DFT results

According to GGA-PBEsol, the (11-20) surface of GaAl3PSb3 [R3m] (8.5 Å film) has a computed electronic band gap of 0.77 eV.
According to rev-vdW-DF2, the neutral V_Sn defect (next to 2 S and 4 Te) in HfS₂SnTe₂ [Cm] (36 atoms per supercell, pure elements as reference) (remark: doubtful: it includes the strain energy of another functional's geometry) has a ΔE_f of 1.87 eV.
At the SevenNet-l3i5 (machine-learned potential) level, a neutral Al-on-V antisite in VCo9Al2 [P4/mmm] (48-atom cell, from the pure elements) shows a ΔE_f of -0.12 eV.
According to HISS, CoGe₂NiTi₂ [Pmc2₁] has a computed electronic band gap of 0.00 eV.
At the r²SCAN level, the (010) surface of Mo3GeSi5 [Imm2] (9.6 Å film) shows an E_surf of 2.90 J m-2.
At the HISS level, the (100) surface plane of CdPb₄Te₅ [C2/m] (slab thickness = 3.9 Å) shows a computed electronic band gap of 0.53 eV.
According to LDA, HfMn₅O₆ [P-6] (remark: not the ground state; doubtful: it includes the strain energy of another functional's geometry) has an enthalpy of mixing ΔH_mix from the P-62m end members HfO and MnO of -154.2 meV per atom.
According to GAM, Ge substituting for Sb in LaAgSb [P63/mmc] (1 in 12) (remark: doubtful: it relaxed to a cell whose proportions differ from the given one's by over 8%) has a substitution energy E_sub of 0.55 eV.
At the TM level, the neutral Se_Ag defect in a sheet of AgO₃Se (20-atom host supercell) shows an average DOS within approximately ±0.4 eV of the Fermi level of 0.205 states/eV per atom.
At the GGA-PBEsol level, the As_Ge defect in GeTa [P2₁3] (1 out of 16) shows an average DOS within approximately ±0.4 eV of the Fermi level of 0.356 states/eV per atom.
At the HSE06 level, AuCs₃Rb₂Sb₂ [R-3m] shows a formation energy per atom of -0.51 eV/atom.
According to r²SCAN, the Al_Zr defect (site 1 of 2) in C₅Ti₂WZr₂ [R3m] (1 out of 8) has an average DOS within approximately ±0.4 eV of the Fermi level of 0.214 states/eV per atom.
According to GGA-PBEsol, P substituting for N (site 2 of 5) in Zr5Ti3N8 [P4/mmm] (6.25% P) has an average DOS within approximately ±0.4 eV of the Fermi level of 0.390 states/eV per atom.
According to r²SCAN, GeNi₃Ru₃Si₂ [P-62m] has a theoretical density of 9.239 g/cm^3, a nearest-neighbor distance averaged over all atoms of 2.327 Å, a lattice parameter a of 5.819 Å, a c-axis lattice parameter of 3.727 Å and an average bond length from Ru to its 11 closest atoms of 2.671 Å.
At the r2SCAN+D3(BJ) level, the Te_I defect (5-fold site) in CaCsI₃ [Cmcm] (1 out of 18) (remark: doubtful: it includes the strain energy of another functional's geometry) shows a substitution energy E_sub of 2.44 eV.
According to r²SCAN, a neutral P vacancy in Mo2AsP [P-6m2] (36-atom cell) has a mean outward NN displacement Δr around the defect of 0.024 Å and a maximum atomic displacement in the host lattice of 0.060 Å.
According to HSE06, the (110) surface plane of Cu₄ScY₅ [P4/mmm] (slab thickness = 7.3 Å) has an average DOS within approximately ±0.2 eV of the Fermi level of 0.857 states/eV per atom.
According to PET-OMAD-S (machine-learned potential), the neutral V_Y defect (11-fold site) in RuSb₂Y₆ [P-62m] (27 atoms per supercell, pure elements as reference) has a ΔE_f of 1.95 eV.
At the WC level, the (11-20) surface plane of CsO₂Tl [R-3m] (slab thickness = 7.1 Å) shows a conduction band minimum below the vacuum level of 2.42 eV.
At the GGA-PBEsol level, Co₂GeZn [P4/mmm] (remark: without LO-TO splitting) shows a highest Γ-point phonon frequency of 259 cm-1.
According to GGA-PBEsol, the (001) surface plane of Co₂Ge [P4/nmm] (slab thickness = 5.8 Å) has an electron work function of 4.62 eV.
According to HISS, the (100) surface plane of C₄Hf₅N [C2/m] (slab thickness = 14.1 Å) has an electron work function of 4.21 eV.
At the WC level, the Cs_K defect in scheelite-type KO₄Ru (1 out of 4) (remark: doubtful: it includes the strain energy of another functional's geometry) shows a substitution energy E_sub of 0.03 eV.
At the AM05 level, the neutral Hᵢ defect in CaO₆PdSe [P312] (27 atoms per supercell, pure elements as reference) (remark: doubtful: it includes the strain energy of another functional's geometry) shows a ΔE_f of 0.12 eV.